DFT results

chalcopyrite MgSnP2 | PBEsol, Reuss's bound at 300 K | Reuss bulk modulus at 300 K by PBEsol 59.2 GPa
PtCu3Zn4 [I4/mmm] | PBEsol, Reuss's bound at 300 K | Reuss bulk modulus at 300 K by PBEsol 158 GPa
rosiaite-type SrSb2O6 | PBEsol, Reuss's bound at 300 K | Reuss bulk modulus at 300 K by PBEsol 83 GPa
BaSiN2 [Cmce, No. 64] | PBEsol, Reuss's bound at 300 K | Reuss bulk modulus at 300 K by PBEsol 94.2 GPa
Lu2ZnZrO6 [Cmc2_1, No. 36] | PBEsol, Reuss's bound at 300 K | Reuss bulk modulus at 300 K by PBEsol 170.1 GPa
Y3Tc5NiSi6 [F222] | PBEsol, Reuss's bound at 300 K | Reuss bulk modulus at 300 K by PBEsol 149 GPa
In2Ti3TeO12 [C2, No. 5] | PBEsol, Reuss's bound at 300 K | Reuss bulk modulus at 300 K by PBEsol 154 GPa
K3Ni6Ge2P4 [Cm, No. 8] | PBEsol, Reuss's bound at 300 K | Reuss bulk modulus at 300 K by PBEsol 34 GPa